Calculated properties

Calculations on monoclinic BaSrLuBiO6 in Pc with G0W0 with the Bethe-Salpeter equation (from r2SCAN) (remark: estimated for the indirect exciton, with the direct one at 3.51 eV) yield a calculated optical bandgap at the G0W0/BSE level of 3.22 eV.
Calculations on orthorhombic La2InN in Cmcm with r²SCAN yield a ρ of 6.92 g/cm^3, an energy relative to competing phases of 45 meV per atom, a cohesive energy of 4.83 eV atom⁻¹ and a total density of states (TDOS) at EF of 0.56 per eV per atom.
With r²SCAN, we obtain for SrGa2As2 in P2/m a K0 of 57 GPa.
With r²SCAN, we obtain for rhombohedral LiIn7Nb8F48 in R-3 an atomic volume of 18.8 A^3/atom.
Calculations on tetragonal Fe3Co(100) surface in P4/mmm with RPBE yield a RPBE Ead(OH) of -0.60 eV.
Calculations on tetragonal Cu6Cd3SnGe2S12 in I-42m with HSE yield a calculated band gap including spin-orbit coupling of 1.39 eV.
Calculations on hexagonal Mn4FeGe3 in P6_322 with r²SCAN yield a K0 of 112 GPa.
With r2SCAN+rVV10, against HSE06's band edges, we obtain for Pd_i in triclinic TeSe in P1 a donor ionization energy of 0.76 eV and a deepest defect energy level (above the VBM or below the CBM, whichever is closer) of 0.26 eV.
With r²SCAN, we obtain for monoclinic Al4TiO8 in C2/m a ρ of 3.57 g/cm^3, an energy relative to competing phases of 21 meV per atom and a cohesive energy of 6.50 eV atom⁻¹.
With r²SCAN, we obtain for the (001) surface of Mn2Fe3Al3 in Immm an E_surf of 1.90 J/m^2.
With r²SCAN, we obtain for interstitial Li in HfZr4N5 in I4/m a binding energy (BE) of one additional Li atom of -4.28 eV, an insertion voltage for a single Li atom of -4.28 V, a relaxation volume of one Li interstitial of 7.7 Å3 and a M_tot(host cell + one Li atom) − M_tot(host cell) of 0.00 μB.
With r²SCAN, we obtain for hexagonal Hf5Sn3C in P6_3/mcm a ρ of 11.96 g/cm^3, an energy relative to competing phases of -2 meV per atom, a cohesive energy of 6.08 eV atom⁻¹ and a total density of states (TDOS) at EF of 0.56 per eV per atom.
With RPA, on RPBE's structures, we obtain for cubic Ti3TaN4(100) surface in Pm-3m a RPA adsorption energy of CO of -0.81 eV.
Calculations on S_i in monoclinic Cd5ZnO6 in C2/m with the study of a defect (r2SCAN, against HSE06's band edges) yield an energy of formation of the defect with the Fermi energy at the gap centre, in the growth limit that favours it of -0.07 eV and an interstitial E_f at EF = Eg/2 (elemental chemical potential) of -1.08 eV.
With a search for surface states (r2SCAN), we obtain for monoclinic ZrW2O8 in C2/c (face: (1 1 0)) a calculated energy range of the band gap covered by surface states of 0.65 eV, a calculated extent of occupied surface states into the band gap of 0.63 eV and a calculated in-gap extent of unoccupied surface states below the bulk CBM of 0.02 eV.
Calculations on triclinic Sr7NiTi6Ir2O24 in P1 with HSE yield a ΔEf of -2.75 eV atom⁻¹.
Calculations on cubic ordered Hf0.125Ti0.875N in Fm-3m with r²SCAN yield a ΔEf of -1.93 eV atom⁻¹.
With r2SCAN+rVV10, we obtain for the (10-13) surface of InGeTe3 in P-31m an E_surf of 0.24 J/m^2.
With r²SCAN, we obtain for neutral V_N in orthorhombic Nb2N3 in Pnma (μ_N at the N-rich limit) an energy of formation of 0.68 eV.
With r2SCAN (on a learned potential's structures, which DFT didn't relax again where its forces were small, with any size correction from that potential's own relaxations), we obtain for InVO4-I an interstitial Cu migration barrier along the lowest-energy path of 0.541 eV.
Calculations on orthorhombic Li4La3Au4 in Immm with r²SCAN yield a ρ of 8.31 g/cm^3, an energy relative to competing phases of 7 meV per atom, a cohesive energy of 3.53 eV atom⁻¹ and a total density of states (TDOS) at EF of 0.60 per eV per atom.
Calculations on monoclinic Sc4Ni2Hg5 in P2/m with r²SCAN yield a total magnetic moment per atom of 0.00 Bohr magnetons per atom.
With r²SCAN, we obtain for monoclinic Ba2GeTe2Se2 in P2_1/m a ΔEf of -1.45 eV atom⁻¹.
With r2SCAN+U, we obtain for rhombohedral Bi2FeGaO6 in R3 an equilibrium crystal shape (ECS) flatness of 1.
Calculations on neutral V_Mo in tetragonal Mo5Ge3 in I4/mcm with r²SCAN yield a change in total supercell magnetisation on introducing a vacancy of 0.00 μB.
Calculations on trigonal Zr5N4(10-13) surface in P-3m1 with RPBE yield a RPBE Ead(CO) of -2.568 eV.
Calculations on AuCu3-type YIn3 in Pm-3m with r²SCAN yield a ρ of 7.32 g/cm^3, an energy relative to competing phases of -95 meV per atom, a cohesive energy of 3.36 eV atom⁻¹ and a total density of states (TDOS) at EF of 0.49 per eV per atom.
Calculations on trigonal ScTi2N3 in P-3m1 with r2SCAN, harmonic yield a lowest optical phonon frequency ω_opt(Γ) in r2SCAN (< 0 if imaginary) of 188 cm^-1, a highest q = 0 phonon frequency from the analytic part of the r2SCAN dynamical matrix of 588 cm^-1, a lowest r2SCAN vibrational frequency among modes that double the unit cell (negative for an imaginary mode) of 125 cm^-1, a r2SCAN most negative phonon frequency (0 if no imaginary modes) of 0 cm^-1, a highest phonon frequency calculated with r2SCAN of 644 cm^-1 and a first moment of the normalized r2SCAN phonon density of states of 398 cm^-1.
With r²SCAN, we obtain for Ag2BeSiS4 in Pc a ΔEf of -0.66 eV atom⁻¹.
With r²SCAN, we obtain for trigonal BaZnO2 in P3_121 an elastic shear modulus of 36 GPa and a Young's modulus E of 97 GPa.
Calculations on triclinic Ca16Zr15VO48 in P-1 with r2SCAN0 yield an atomic volume of 12.6 A^3/atom.
With HSE, we obtain for monoclinic LaCuSe2 in P2_1/c a calculated minimum direct energy gap of 1.69 eV.